First-principles data

Crystal  Symmetry  System  Theory  Remark  Result  experimental value
CdGeO2  #8  -  MS0  doubtful: the cells may differ in a second way, such as a distortion that only some of them made, so their differences needn't come from the stated change  computed band gap 1.54 eV  -
AgCuMgSiSe4  I-4  -  DFT (r2SCAN)  -  volume 23.4 Å³/atom  -
Cu4MnTe4  I-42m  -  DFT (r2SCAN)  -  volume 23.4 Å³/atom  -
Au4La3Pb4Y  #12  -  hybrid DFT (HSE06)  -  formation energy -0.75 eV/atom  -
gamma-O3W  -  +1.5% (010) biaxial strain, out-of-plane dimension fixed  hybrid DFT (HSE06)  -  computed band gap 2.49 eV  unstrained O3W (P21/c): band gap 2.7 eV (indirect)
MoSeTe  -  sheet  rSCAN  doubtful  ionization potential 5.01 eV  -
VRh  P4/mmm  -  PBEsol+SOC  -  density of states within about 0.2 eV of the Fermi level 1.078 states/eV per atom  -
C5SiSn2  #25  -  PET-OMat-S (machine-learned potential)  without LO-TO splitting  highest zone-center phonon 1181 cm-1  -
Ge2SeTe  #31  (010) biaxial strain, ε = +1.2%  DFT (LDA)  -  hole mass (harmonic mean over directions) 0.306 m_e  -
C5H8NO3PTe  #14  -  r²SCAN+D3(BJ)  -  volume 11.4 Å³/atom  -
Au2Pb3  #194  (0001) biaxial strain, ε = +0.5%  PET-MAD-S 1.6 (machine-learned potential)  -  volume 27.5 Å³/atom  -
CdMgSe2  #122  -  SOGGA  -  shear modulus (Hill average) 14.40 GPa; Young's modulus (Hill average) 39.46 GPa; elastic constant C11 60.94 GPa; elastic constant C12 45.09 GPa; elastic constant C13 45.32 GPa  -